crystal & symmetry & theory & density ρ [g cm⁻³] & energy relative to competing phases [meV atom⁻¹] & E_coh per atom [eV/atom] & electronic DOS g(E_F) [per eV per atom] \\
\hline
Ca3Ni2Zn2P4 & P-3m1 & DFT-r2SCAN & 4.08 & 38 & 3.84 & 0.35 \\